Computed values

- cubic NbRhIrZn [F-43m, No. 216]: DFT (r2SCAN) unscreened plasma energy of the conduction electrons 3.42 eV, position of the lowest plasmon resonance 15.65 eV, solar absorptance of an opaque sample 47 %, fraction of daylight transmitted by a 10-nm-thick film 21 %, average interband contribution to Im(ε) in the 800–2500 nm range 29
- monoclinic Ta2VC2 [C2/m, No. 12]: DFT (r2SCAN) unscreened plasma energy of the conduction electrons 3.96 eV, smallest principal Drude plasma energy ħω_p 3.28 eV, position of the lowest plasmon resonance 23.58 eV, solar absorptance of an opaque sample 45 %, fraction of daylight transmitted by a 10-nm-thick film 25 %, hyperbolic bandwidth 0.00 eV
- Y2Pd4CuSb3 [P-4m2]: DFT (r2SCAN) unscreened plasma energy of the conduction electrons 3.88 eV, smallest principal Drude plasma energy ħω_p 3.40 eV, position of the lowest plasmon resonance 14.43 eV, −ε′/ε″ (633 nm) 0.03, solar absorptance of an opaque sample 46 %, fraction of daylight transmitted by a 10-nm-thick film 37 %
- Zr4Nb3 [P21/m]: DFT (r2SCAN) unscreened plasma energy of the conduction electrons 3.22 eV, smallest principal Drude plasma energy ħω_p 3.00 eV, position of the lowest plasmon resonance 17.78 eV, −ε′/ε″ (633 nm) 0.48, solar absorptance of an opaque sample 32 %, fraction of daylight transmitted by a 10-nm-thick film 28 %
- CaRhIn2 [Cmcm]: DFT (r2SCAN) unscreened plasma energy of the conduction electrons 4.74 eV, smallest principal Drude plasma energy ħω_p 3.40 eV, position of the lowest plasmon resonance 12.08 eV, −ε′/ε″ (633 nm) 0.36, solar absorptance of an opaque sample 39 %, fraction of daylight transmitted by a 10-nm-thick film 36 %
- tetragonal Nb6MoRh [I4/mmm, No. 139]: DFT (r2SCAN) unscreened plasma energy of the conduction electrons 5.74 eV, smallest principal Drude plasma energy ħω_p 4.73 eV, position of the lowest plasmon resonance 10.76 eV, −ε′/ε″ (633 nm) 0.30, solar absorptance of an opaque sample 32 %, fraction of daylight transmitted by a 10-nm-thick film 16 %
- tetragonal SrTiIr [P4/nmm, No. 129]: DFT (r2SCAN) unscreened plasma energy of the conduction electrons 2.68 eV, smallest principal Drude plasma energy ħω_p 1.30 eV, position of the lowest plasmon resonance 11.74 eV, solar absorptance of an opaque sample 53 %, fraction of daylight transmitted by a 10-nm-thick film 36 %, hyperbolic bandwidth 0.00 eV
- orthorhombic CoNiB2 [Amm2, No. 38]: DFT (r2SCAN) unscreened plasma energy of the conduction electrons 3.16 eV, position of the lowest plasmon resonance 10.22 eV, solar absorptance of an opaque sample 46 %, fraction of daylight transmitted by a 10-nm-thick film 19 %, hyperbolic bandwidth 0.00 eV, average interband contribution to Im(ε) in the 800–2500 nm range 29
- ScMgNi2 [P4/mmm]: DFT (r2SCAN) unscreened plasma energy of the conduction electrons 5.79 eV, smallest principal Drude plasma energy ħω_p 5.64 eV, position of the lowest plasmon resonance 13.38 eV, −ε′/ε″ (633 nm) 0.45, solar absorptance of an opaque sample 38 %, fraction of daylight transmitted by a 10-nm-thick film 42 %
- Ni5Ga2Te4 [P-3m1]: r2SCAN+rVV10 unscreened plasma energy of the conduction electrons 4.46 eV, smallest principal Drude plasma energy ħω_p 2.91 eV, position of the lowest plasmon resonance 17.63 eV, −ε′/ε″ (633 nm) 0.20, solar absorptance of an opaque sample 38 %, fraction of daylight transmitted by a 10-nm-thick film 31 %
- Ba4IrAu [I4/mcm]: DFT (r2SCAN) unscreened plasma energy of the conduction electrons 2.32 eV, position of the lowest plasmon resonance 8.54 eV, −ε′/ε″ (633 nm) 0.03, solar absorptance of an opaque sample 51 %, fraction of daylight transmitted by a 10-nm-thick film 51 %, hyperbolic bandwidth 0.00 eV
- rhombohedral Y4Rh2Au [R-3m, No. 166]: DFT (r2SCAN) unscreened plasma energy of the conduction electrons 4.01 eV, smallest principal Drude plasma energy ħω_p 3.80 eV, position of the lowest plasmon resonance 11.31 eV, −ε′/ε″ (633 nm) 0.33, solar absorptance of an opaque sample 44 %, fraction of daylight transmitted by a 10-nm-thick film 38 %
- hexagonal Sc3Ru3SiP2 [P-62m, No. 189]: DFT (r2SCAN) unscreened plasma energy of the conduction electrons 3.91 eV, smallest principal Drude plasma energy ħω_p 1.22 eV, position of the lowest plasmon resonance 20.23 eV, solar absorptance of an opaque sample 47 %, fraction of daylight transmitted by a 10-nm-thick film 24 %, hyperbolic bandwidth 1.12 eV
- tetragonal LaTiPt2Cu [I-4m2, No. 119]: DFT (r2SCAN) unscreened plasma energy of the conduction electrons 3.26 eV, smallest principal Drude plasma energy ħω_p 2.53 eV, position of the lowest plasmon resonance 11.74 eV, solar absorptance of an opaque sample 43 %, fraction of daylight transmitted by a 10-nm-thick film 23 %, hyperbolic bandwidth 0.00 eV
- orthorhombic NbAlB [Cmcm, No. 63]: DFT (r2SCAN) unscreened plasma energy of the conduction electrons 4.75 eV, smallest principal Drude plasma energy ħω_p 2.62 eV, position of the lowest plasmon resonance 20.45 eV, solar absorptance of an opaque sample 50 %, fraction of daylight transmitted by a 10-nm-thick film 24 %, hyperbolic bandwidth 0.14 eV
- ZrNiRuIn [F-43m]: DFT (r2SCAN) unscreened plasma energy of the conduction electrons 3.60 eV, position of the lowest plasmon resonance 14.22 eV, solar absorptance of an opaque sample 48 %, fraction of daylight transmitted by a 10-nm-thick film 21 %, average interband contribution to Im(ε) in the 800–2500 nm range 28